Calculated properties

C3H9BF3P in P2_1/m, monoclinic
functional: r²SCAN+rVV10
c-axis hole effective mass: 0.84 m_0
effective mass of holes in the b direction: 12 m_0

Al2ZnTe3Se in P1, triclinic
functional: r²SCAN+rVV10
rigidity modulus: 23.4 GPa
modulus of elasticity in tension: 58.6 GPa
transverse contraction ratio: 0.25
theoretical density: 4.79 g cm⁻³
bulk modulus B: 38.8 GPa
universal anisotropy index A^U: 0.93

ScY2Li3Te6 in C2/m, monoclinic
functional: r²SCAN+rVV10
average net Bader charge per Li atom: 0.90 e
average net Bader charge per Y atom: 1.86 e
average net Bader charge per Sc atom: 1.72 e
average net Bader charge per Te atom: -1.36 e

CoYSb2 in P4/nmm, tetragonal
functional: r²SCAN
d ln M/d ln V: 1.26
bulk modulus B: 76.7 GPa

AgRbTeCl6 in P312, trigonal
functional: r²SCAN+rVV10
basal-plane hole effective mass: 13 m_0
c-axis hole effective mass: 23 m_0

Sc5Pd6Ga in Immm
functional: r²SCAN
maximum ρλ over the transport axes: 15.7 ×10⁻¹⁶ Ω m²

PdRbCsCl4 in Pmmm, orthorhombic
functional: r²SCAN+rVV10
formation energy from the elements: -1.7 eV atom⁻¹

potassium orthostannate (K4SnO4) in P-1, triclinic
functional: r²SCAN shifted to the HSE06 gap
zero-frequency electronic refractive index: 1.65
high-frequency dielectric constant ε∞: 2.72
refractive index at 589 nm: 1.68
birefringence in the long-wavelength limit: 0.023
double refraction for 589 nm light: 0.025
Abbe no.: 27

NdPrCl3 in C2/m, monoclinic
functional: HSE
remark: 4f levels left out
calculated lowest direct bandgap: 1.09 eV

Ru4Sc5Ge in P4/mmm, tetragonal
functional: r²SCAN
R(450 nm): 42 %
R(550 nm): 47 %
R(633 nm): 45 %
R(650 nm): 46 %

RbScVCl6 in P-31c
functional: r²SCAN+U+rVV10
principal component of the electric field gradient at the chlorine site: -5.91 ×10²¹ V/m²
electric field gradient asymmetry η at the chlorine nucleus: 0.29
modulus of the chlorine nuclear quadrupole coupling e²Qq/h: 11.7 MHz
highest nuclear quadrupole resonance frequency of chlorine: 5.92 MHz

BaSr2Cd4 in Immm
functional: r²SCAN
formation energy from the elements: -0.3 eV atom⁻¹